Calculated properties

1. RhPdKF6 (P4mm): r²SCAN volume per atom 15.5 Å³ per atom
2. CuIn5Se4S4 (F-43m): r2SCAN+rVV10 volume per atom 23.4 Å³ per atom